Relaxed structures from a DFT study of these cases:
- the sublimation Hf2(C8H20N2Si)4(s) → Hf2(C8H20N2Si)4(g) (C8H20N2Si has SMILES CC(C)[N-][Si](C)(C)[N-]C(C)C); molecular crystal, hypothetical packing copied from the Zr analogue
- the sublimation 1/2 Hf2(C8H20N2Si)4(s) → HfC16H40N4Si2(g) (C8H20N2Si has SMILES CC(C)[N-][Si](C)(C)[N-]C(C)C); molecular crystal, hypothetical packing copied from the Zr analogue
- solid Hf2(C8H20N2Si)4 (C8H20N2Si has SMILES CC(C)[N-][Si](C)(C)[N-]C(C)C); molecular crystal, hypothetical packing copied from the Zr analogue
- gaseous Hf2(C8H20N2Si)4 (C8H20N2Si has SMILES CC(C)[N-][Si](C)(C)[N-]C(C)C); hypothetical packing copied from the Zr analogue
- gaseous HfC16H40N4Si2, the monomer of Hf2(C8H20N2Si)4 (C8H20N2Si has SMILES CC(C)[N-][Si](C)(C)[N-]C(C)C); hypothetical packing copied from the Zr analogue

They can include metastable forms, forms that only their symmetry keeps from distorting, and reference structures, such as a clean host or a free molecule. Many lattices were held, and may come from another functional.

The crystal (Hf2(C8H20N2Si)4), relaxed in rev-vdW-DF2 with the lattice free:
{"group": "P2_1/c", "cell": {"a": 9.754, "b": 46.375, "c": 11.527, "beta": 123.18}, "sites": [["C", "4e", 0.0274, 0.1281, 0.5368], ["C", "4e", 0.0294, 0.6882, 0.2359], ["C", "4e", 0.0756, 0.0361, 0.5831], ["C", "4e", 0.0909, 0.1374, 0.6857], ["C", "4e", 0.1087, 0.6962, 0.389], ["C", "4e", 0.1092, 0.246, 0.003], ["C", "4e", 0.1207, 0.5036, 0.8271], ["C", "4e", 0.1313, 0.5684, 0.4022], ["C", "4e", 0.1443, 0.6918, 0.9422], ["C", "4e", 0.1556, 0.0207, 0.0085], ["C", "4e", 0.1558, 0.1065, 0.1284], ["C", "4e", 0.1603, 0.728, 0.4113], ["C", "4e", 0.1697, 0.121, 0.2539], ["C", "4e", 0.202, 0.0464, 0.9541], ["C", "4e", 0.2417, 0.1191, 0.7829], ["C", "4e", 0.2871, 0.5723, 0.1685], ["C", "4e", 0.3025, 0.6256, 0.491], ["C", "4e", 0.3062, 0.1142, 0.1259], ["C", "4e", 0.3252, 0.2132, 0.2692], ["C", "4e", 0.3359, 0.5667, 0.0643], ["C", "4e", 0.337, 0.2119, 0.8887], ["C", "4e", 0.3412, 0.1859, 0.9729], ["C", "4e", 0.3463, 0.0384, 0.9417], ["C", "4e", 0.3656, 0.6861, 0.7579], ["C", "4e", 0.3726, 0.7169, 0.8097], ["C", "4e", 0.3838, 0.6418, 0.0327], ["C", "4e", 0.425, 0.5416, 0.7492], ["C", "4e", 0.4356, 0.0847, 0.5977], ["C", "4e", 0.4361, 0.5387, 0.1053], ["C", "4e", 0.4404, 0.5745, 0.7546], ["C", "4e", 0.4669, 0.1714, 0.6533], ["C", "4e", 0.4948, 0.6855, 0.3857], ["H", "4e", 0.0019, 0.5275, 0.023], ["H", "4e", 0.0027, 0.6049, 0.9757], ["H", "4e", 0.005, 0.6649, 0.2193], ["H", "4e", 0.0168, 0.0116, 0.2757], ["H", "4e", 0.0174, 0.2454, 0.8905], ["H", "4e", 0.0456, 0.0255, 0.0089], ["H", "4e", 0.0535, 0.7051, 0.8535], ["H", "4e", 0.055, 0.7421, 0.3433], ["H", "4e", 0.0569, 0.5517, 0.4106], ["H", "4e", 0.0625, 0.2398, 0.5504], ["H", "4e", 0.0627, 0.1165, 0.2596], ["H", "4e", 0.0683, 0.5749, 0.2926], ["H", "4e", 0.0826, 0.64, 0.0414], ["H", "4e", 0.0872, 0.1997, 0.331], ["H", "4e", 0.093, 0.6861, 0.0036], ["H", "4e", 0.1116, 0.6941, 0.2018], ["H", "4e", 0.1228, 0.1317, 0.5148], ["H", "4e", 0.1271, 0.0568, 0.5776], ["H", "4e", 0.1298, 0.0014, 0.9435], ["H", "4e", 0.1311, 0.1601, 0.6978], ["H", "4e", 0.1567, 0.0829, 0.1429], ["H", "4e", 0.1777, 0.0208, 0.6422], ["H", "4e", 0.1788, 0.5038, 0.7678], ["H", "4e", 0.1797, 0.1446, 0.2483], ["H", "4e", 0.2026, 0.5556, 0.1614], ["H", "4e", 0.209, 0.0051, 0.4309], ["H", "4e", 0.2097, 0.096, 0.7728], ["H", "4e", 0.2124, 0.7347, 0.5194], ["H", "4e", 0.2208, 0.2437, 0.5196], ["H", "4e", 0.2208, 0.2128, 0.7863], ["H", "4e", 0.2226, 0.6834, 0.448], ["H", "4e", 0.2275, 0.5934, 0.1517], ["H", "4e", 0.2282, 0.6343, 0.3849], ["H", "4e", 0.247, 0.0633, 0.0342], ["H", "4e", 0.2484, 0.5583, 0.4304], ["H", "4e", 0.2519, 0.7274, 0.7472], ["H", "4e", 0.2528, 0.7055, 0.0082], ["H", "4e", 0.2529, 0.7317, 0.3862], ["H", "4e", 0.2561, 0.0152, 0.1149], ["H", "4e", 0.2754, 0.2251, 0.321], ["H", "4e", 0.2793, 0.1132, 0.3505], ["H", "4e", 0.2984, 0.1253, 0.8918], ["H", "4e", 0.3046, 0.1035, 0.0402], ["H", "4e", 0.3131, 0.1378, 0.1149], ["H", "4e", 0.3143, 0.0749, 0.5561], ["H", "4e", 0.3158, 0.0198, 0.872], ["H", "4e", 0.334, 0.1219, 0.7569], ["H", "4e", 0.3398, 0.1664, 0.9171], ["H", "4e", 0.34, 0.6881, 0.6521], ["H", "4e", 0.342, 0.534, 0.6421], ["H", "4e", 0.3474, 0.6325, 0.1001], ["H", "4e", 0.3507, 0.2322, 0.9435], ["H", "4e", 0.3512, 0.6437, 0.5646], ["H", "4e", 0.3698, 0.5206, 0.1157], ["H", "4e", 0.3701, 0.1922, 0.3218], ["H", "4e", 0.3729, 0.1833, 0.6591], ["H", "4e", 0.3748, 0.5346, 0.8101], ["H", "4e", 0.3814, 0.0566, 0.9012], ["H", "4e", 0.3934, 0.682, 0.4], ["H", "4e", 0.3968, 0.5719, 0.2752], ["H", "4e", 0.4076, 0.6143, 0.5], ["H", "4e", 0.4103, 0.7169, 0.9191], ["H", "4e", 0.4187, 0.1078, 0.2236], ["H", "4e", 0.4202, 0.5843, 0.0787], ["H", "4e", 0.4217, 0.1083, 0.594], ["H", "4e", 0.4264, 0.1704, 0.5434], ["H", "4e", 0.4305, 0.2256, 0.285], ["H", "4e", 0.4339, 0.6244, 0.0013], ["H", "4e", 0.4387, 0.2107, 0.8727], ["H", "4e", 0.4478, 0.0415, 0.2933], ["H", "4e", 0.4539, 0.0323, 0.0441], ["H", "4e", 0.4546, 0.0312, 0.7075], ["H", "4e", 0.4624, 0.73, 0.8025], ["H", "4e", 0.4658, 0.5325, 0.0293], ["H", "4e", 0.4725, 0.7061, 0.3305], ["H", "4e", 0.4731, 0.1492, 0.6901], ["H", "4e", 0.4765, 0.0785, 0.5291], ["H", "4e", 0.4837, 0.6572, 0.0957], ["H", "4e", 0.4904, 0.5806, 0.6913], ["H", "4e", 0.4907, 0.6681, 0.3187], ["Hf", "4e", 0.0042, 0.6588, 0.5735], ["Hf", "4e", 0.1021, 0.5921, 0.7405], ["N", "4e", 0, 0.6145, 0.5056], ["N", "4e", 0.0069, 0.6884, 0.442], ["N", "4e", 0.037, 0.6357, 0.7793], ["N", "4e", 0.0615, 0.0585, 0.8258], ["N", "4e", 0.1975, 0.5677, 0.9182], ["N", "4e", 0.1986, 0.1843, 0.9843], ["N", "4e", 0.2325, 0.6689, 0.7469], ["N", "4e", 0.2799, 0.5886, 0.6956], ["Si", "4e", 0.046, 0.5407, 0.8354], ["Si", "4e", 0.1586, 0.2086, 0.08], ["Si", "4e", 0.1787, 0.5996, 0.5239], ["Si", "4e", 0.2046, 0.6599, 0.8784]]}

A free molecule (32 C, 80 H, 2 Hf, 8 N and 4 Si atoms), relaxed in rev-vdW-DF2:
126
pbc="F F F"
H -0.245 -2.944 -5.446
H -1.968 -2.626 -5.156
H -0.984 -3.424 -3.897
H -0.298 0.766 -4.815
H -1.43 -0.191 -5.808
H 0.319 -0.508 -5.895
H 5.291 -1.027 -3.087
H 6.183 -1.264 -1.565
H 5 0.061 -1.709
H 3.71 -4.084 -1.529
H 5.412 -3.65 -1.207
H 4.759 -3.51 -2.852
H -5.297 0.788 2.945
H -5.082 -0.69 3.911
H -4.678 -0.695 2.179
H -2.261 1.429 5.104
H -3.595 0.356 5.601
H -3.952 1.901 4.801
H -1.141 5.514 1.883
H 0.146 5.853 0.702
H 0.31 4.488 1.845
H -2.635 4.193 -1.323
H -1.722 5.716 -1.124
H -2.935 5.243 0.088
H 0.374 -5.257 0.334
H 2.129 -5.537 0.226
H 1.272 -4.705 -1.106
H 1.759 -2.647 2.676
H 2.432 -4.291 2.491
H 0.67 -4.052 2.563
H -0.747 -0.297 4.476
H 0.583 -0.297 5.662
H 0.716 -1.273 4.173
H 1.06 3.041 3.985
H 0.707 2.236 5.542
H -0.548 2.338 4.269
H -2.582 1.578 -1.206
H -3.416 0.77 -2.561
H -1.639 0.834 -2.524
H -4.695 -0.714 -1.071
H -3.95 0.06 0.357
H -3.899 -1.707 0.171
H 0.715 1.357 -2.938
H 0.964 3.119 -2.967
H -0.355 2.427 -1.989
H 3.152 1.132 -2.32
H 3.808 1.919 -0.868
H 3.344 2.91 -2.273
H -1.53 -0.974 -3.502
H 4.105 -1.835 -0.38
H -2.646 -0.599 3.609
H -0.285 3.843 -0.532
H 2.599 -3.151 0.355
H 2.081 0.787 4.032
H -2.488 -1.417 -1.886
H 1.591 3.108 -0.573
H 2.952 0.301 -4.646
H 2.524 -0.915 -5.877
H 4.046 -1.065 -4.983
H 1.727 -3.69 -5.181
H 1.697 -4.298 -3.507
H 3.247 -3.935 -4.309
H -2.047 4.069 3.849
H -3.821 3.886 3.917
H -3.1 5.046 2.792
H -4.701 2.183 0.177
H -4.751 3.901 0.637
H -5.428 2.677 1.726
H -1.566 -3.639 -1.742
H -1.741 -4.678 -0.314
H -3.039 -3.549 -0.738
H -1.589 -3.725 2.411
H -2.778 -2.424 2.199
H -1.162 -2.063 2.871
H 3.76 -0.188 2.663
H 4.293 -0.022 0.977
H 3.048 -1.229 1.415
H 2.258 3.608 1.545
H 3.836 2.895 1.123
H 3.213 2.755 2.774
N 0.499 -1.274 -3.162
N 2.766 -1.572 -1.951
N -2.528 1.099 2.408
N -1.552 2.86 0.793
N 0.652 -2.426 0.213
N 0.724 0.819 2.41
C -0.975 -2.648 -4.677
C -0.502 -0.239 -5.213
C 5.206 -0.98 -1.99
C 4.514 -3.38 -1.787
C -4.65 -0.091 3.094
C -3.252 1.052 4.817
C -0.4 5.046 1.218
C -2.154 4.856 -0.587
C 1.325 -4.821 -0.013
C 1.611 -3.621 2.188
C 0.347 -0.322 4.586
C 0.528 2.2 4.455
C -2.535 0.72 -1.9
C -3.842 -0.753 -0.373
C 0.68 2.273 -2.32
C 3.071 2.022 -1.678
C -0.645 -1.27 -4.084
C 4.113 -1.929 -1.481
C -3.22 0.332 3.46
C -1.066 4.111 0.197
C 1.585 -3.468 0.662
C 0.985 0.864 3.86
C -2.525 -0.604 -1.138
C 1.643 2.16 -1.141
C 2.987 -0.773 -4.887
C 2.205 -3.602 -4.193
C -2.965 4.05 3.243
C -4.603 2.88 1.023
C -1.945 -3.67 -0.709
C -1.706 -2.665 2.128
C 3.415 -0.212 1.614
C 2.918 2.745 1.711
N -1.312 -0.741 -0.253
N 1.262 1.034 -0.217
Si 2.126 -1.82 -3.572
Si -2.929 2.736 1.888
Si -1.072 -2.396 0.376
Si 2.081 1.09 1.358
Hf 0.969 -0.925 -1.173
Hf -0.898 0.948 1.15

A free molecule (32 C, 80 H, 2 Hf, 8 N and 4 Si atoms), relaxed in rev-vdW-DF2:
126
pbc="F F F"
H 0.445 -1.819 -5.604
H 2.091 -2.276 -5.1
H 1.398 -0.716 -4.584
H -0.12 -4.419 -2.906
H 1.231 -4.454 -4.074
H -0.405 -4.033 -4.625
H -5.305 -1.911 -2.467
H -6.196 -0.534 -1.773
H -4.951 -1.37 -0.81
H -3.855 1.146 -4.176
H -5.546 1.08 -3.603
H -4.835 -0.323 -4.43
H 5.288 1.973 2.316
H 5.001 3.655 1.813
H 4.595 2.316 0.713
H 2.278 3.125 4.301
H 3.557 4.237 3.75
H 3.992 2.648 4.414
H 1.311 -1.947 5.442
H 0.067 -3.133 4.981
H -0.17 -1.396 4.629
H 2.841 -3.57 2.392
H 1.977 -4.398 3.719
H 3.144 -3.109 4.09
H -0.582 3.459 -3.955
H -2.347 3.507 -4.191
H -1.465 1.959 -4.344
H -1.879 3.753 -0.421
H -2.62 4.566 -1.828
H -0.85 4.533 -1.65
H 0.659 3.694 2.599
H -0.699 4.546 3.376
H -0.839 4.007 1.68
H 0.591 1.855 4.499
H -0.974 1.114 4.901
H -0.695 2.843 5.259
H 2.744 -1.755 0.44
H 3.485 -2.331 -1.077
H 1.722 -2.411 -0.859
H 3.794 1.369 -1.39
H 4.657 -0.186 -1.427
H 3.963 0.42 0.103
H -0.795 -4.315 0.583
H 0.489 -3.085 0.638
H -0.596 -3.185 -0.78
H -3.069 -2.615 -0.51
H -3.701 -2.035 1.046
H -3.177 -3.727 0.886
H 1.428 -2.437 -2.771
H -4.147 0.812 -1.673
H 2.57 3.283 1.779
H 0.465 -2.826 2.636
H -2.73 2.171 -2.192
H -2.104 2.531 3.215
H 2.405 -0.525 -2.359
H -1.444 -2.466 2.084
H -2.98 -3.876 -2.49
H -2.615 -4.138 -4.215
H -4.105 -3.3 -3.744
H -1.711 -1.938 -6.006
H -1.771 -0.223 -5.527
H -3.277 -1.155 -5.741
H 3.268 -0.914 5.598
H 2.171 0.49 5.54
H 3.936 0.712 5.404
H 4.805 -1.01 1.682
H 4.901 -1.799 3.273
H 5.517 -0.149 3.068
H 1.315 1.271 -4.04
H 1.693 2.973 -3.714
H 2.877 1.721 -3.307
H 1.361 4.295 -1.295
H 2.618 3.335 -0.489
H 1.007 3.522 0.264
H -4.271 0.63 0.636
H -3.055 1.77 -0.014
H -3.781 2.053 1.579
H -2.162 -1.169 3.808
H -3.757 -1.063 3.019
H -3.134 0.31 3.947
N -0.525 -1.723 -2.917
N -2.8 -0.608 -2.386
N 2.543 1.271 2.315
N 1.665 -1.128 2.685
N -0.757 1.675 -1.748
N -0.716 1.319 2.177
C 1.165 -1.773 -4.774
C 0.307 -3.923 -3.792
C -5.21 -1.025 -1.82
C -4.619 0.496 -3.725
C 4.598 2.63 1.764
C 3.252 3.179 3.795
C 0.574 -2.205 4.668
C 2.366 -3.426 3.375
C -1.518 2.905 -3.783
C -1.77 3.947 -1.499
C -0.438 3.742 2.67
C -0.494 2.034 4.536
C 2.613 -1.805 -0.655
C 3.802 0.348 -0.981
C -0.544 -3.275 0.321
C -2.952 -2.692 0.581
C 0.611 -2.445 -3.509
C -4.159 -0.049 -2.366
C 3.191 2.594 2.377
C 1.235 -2.393 3.294
C -1.731 2.632 -2.289
C -1.002 2.4 3.138
C 2.5 -0.407 -1.263
C -1.526 -2.314 0.992
C -3.039 -3.423 -3.492
C -2.241 -1.206 -5.374
C 3.093 0.064 5.12
C 4.713 -0.84 2.765
C 1.801 1.948 -3.322
C 1.536 3.389 -0.691
C -3.412 1.268 0.897
C -2.842 -0.501 3.259
N 1.279 0.329 -0.772
N -1.203 -0.873 0.693
Si -2.165 -1.749 -3.567
Si 3.021 -0.15 3.246
Si 0.96 1.864 -1.631
Si -2.046 0.288 1.741
Hf -0.988 -0.358 -1.43
Hf 0.929 0.328 1.44

A free molecule (16 C, 40 H, 1 Hf, 4 N and 2 Si atoms), relaxed in rev-vdW-DF2:
63
pbc="F F F"
H 0.909 4.041 1.279
H 2.432 4.27 0.378
H 2.123 2.738 1.243
H -0.094 3.641 -2.369
H 1.149 4.78 -1.78
H -0.388 4.614 -0.901
H -4.248 0.109 -0.871
H -4.821 -1.346 -0.009
H -3.301 -1.399 -0.946
H -3.451 0.793 2.789
H -4.886 -0.103 2.22
H -4.39 1.391 1.394
H 4.069 -0.977 1.918
H 3.748 -0.339 3.554
H 3.227 0.581 2.114
H 1.174 -3.089 3.161
H 2.5 -2.49 4.197
H 2.863 -3.158 2.589
H -0.048 -0.028 -3.456
H 0.657 -1.115 -4.688
H 1.712 -0.309 -3.488
H -0.867 -3.049 -3.934
H -1.619 -1.949 -2.743
H -0.923 -3.5 -2.205
H 1.801 2.486 -1.215
H -2.856 -1.265 1.496
H 1.31 -0.584 3.21
H 1.354 -2.695 -2.882
H -2.647 2.04 -2.088
H -2.614 3.697 -1.429
H -3.85 2.549 -0.875
H -1.54 4.234 1.413
H -1.278 2.875 2.537
H -2.925 3.282 1.987
H 3.866 -1.149 -0.855
H 4.225 -2.678 -0.008
H 3.649 -2.712 -1.687
H 1.996 -4.6 0.783
H 1.287 -4.595 -0.847
H 0.281 -4.16 0.559
N 0.046 1.885 -0.274
N -1.883 0.336 0.589
N 1.376 -1.185 1.217
N 0.657 -1.492 -1.29
C 1.655 3.536 0.646
C 0.378 4.058 -1.467
C -3.924 -0.77 -0.292
C -4.013 0.484 1.896
C 3.338 -0.43 2.535
C 2.136 -2.556 3.16
C 0.732 -0.787 -3.639
C -0.792 -2.662 -2.905
C 0.996 2.949 -0.61
C -3.133 -0.34 0.951
C 1.988 -1.159 2.548
C 0.55 -1.959 -2.669
C -2.793 2.641 -1.177
C -1.871 3.215 1.674
C 3.539 -2.191 -0.72
C 1.289 -4.071 0.125
Si -1.655 2.054 0.206
Si 1.755 -2.265 -0.127
Hf 0.041 -0.121 0.077

A free molecule (16 C, 40 H, 1 Hf, 4 N and 2 Si atoms), relaxed in rev-vdW-DF2:
63
pbc="F F F"
H 2.158 2.225 -2.425
H 2.007 3.993 -2.659
H 0.726 2.895 -3.244
H 1.247 3.529 1.013
H 2.355 4.321 -0.147
H 2.449 2.558 0.119
H -2.591 -1.999 0.971
H -4.355 -1.883 0.704
H -3.482 -0.561 1.536
H -2.904 -1.166 -2.716
H -4.054 -2.205 -1.826
H -2.293 -2.381 -1.564
H -1.562 -0.605 3.516
H -0.698 -0.687 5.08
H -0.472 -1.97 3.859
H 1.192 1.973 3.173
H 0.23 1.659 4.647
H -0.573 1.735 3.054
H 1.385 -0.747 -3.012
H 2.781 -1.765 -3.471
H 2.996 -0.406 -2.327
H 1.568 -3.891 -2.699
H 0.141 -2.891 -2.296
H 0.858 -3.957 -1.061
H 0.062 4.044 -1.108
H -3.989 0.066 -0.815
H 1.475 -0.381 3.911
H 2.956 -2.573 -1.112
H -1.399 1.106 -3.623
H -1.887 2.819 -3.488
H -3.1 1.536 -3.299
H -2.675 3.002 0.7
H -3.899 2.79 -0.581
H -2.64 4.028 -0.759
H 3.841 -0.252 1.371
H 3.766 -1.326 2.794
H 4.241 -1.984 1.216
H 2.009 -4.117 1.414
H 0.321 -3.629 1.73
H 1.56 -3.472 3.006
N -0.023 1.956 -0.789
N -1.893 0.13 -0.549
N 0.678 -0.392 1.953
N 1.378 -1.374 -0.38
C 1.449 3.07 -2.434
C 1.757 3.416 0.045
C -3.416 -1.307 0.729
C -3.102 -1.655 -1.75
C -0.613 -0.889 4
C 0.341 1.408 3.581
C 2.315 -1.212 -2.64
C 1.091 -3.293 -1.906
C 0.744 3.166 -1.075
C -3.142 -0.625 -0.614
C 0.543 -0.096 3.377
C 1.995 -2.136 -1.462
C -2.053 1.807 -3.082
C -2.835 3.008 -0.389
C 3.57 -1.264 1.711
C 1.375 -3.372 1.924
Si -1.721 1.751 -1.231
Si 1.768 -1.633 1.324
Hf 0.047 0.104 0.074
